Calculated properties

Ni4BeB4 (Immm, orthorhombic) by r²SCAN → shear modulus 115 GPa, Young's modulus 297 GPa